Computed values

cubic La2O3 (space group Ia-3), +1.6% biaxial strain in the (111) plane
functional: PBEsol
lowest zone-centre optic mode frequency (negative when imaginary): 76.58 1/cm
relative permittivity εr (electronic contribution, averaged over directions): 4.324
direction-averaged n(0): 2.079
double refraction (ne − no): 0.011
lab value: unstrained La2O3 (P-3m1): electronic permittivity 4 (refractive index squared), refractive index 1.89 (at 2000 nm)

ordered Si0.5Ge0.5 (space group R3m, rhombohedral), under biaxial strain of -2% in the (11-20) plane
functional: PBE
calculated Eg: 0.18 eV
lab value: Si0.5Ge0.5 (alloy, amorphous): optical gap 1.43 eV (film, hydrogenated a-Si,Ge:H, about 50 at.% Ge, magnetron sputtered, Tauc plot)

InAlN2 (space group P3m1), +0.75% uniaxial strain along [1-100]
functional: PBEsol
lowest zone-centre optic mode frequency (negative when imaginary): 142.8 1/cm

AlFeBi2Se6 (space group R3, rhombohedral)
functional: PBEsol
ρ_calc: 6.665 g cm⁻³
avg. NN distance rNN: 2.578 Å
a-axis length: 6.907 Å
c-axis length: 17.63 Å
avg. 1NN shell distance (Se site): 2.543 Å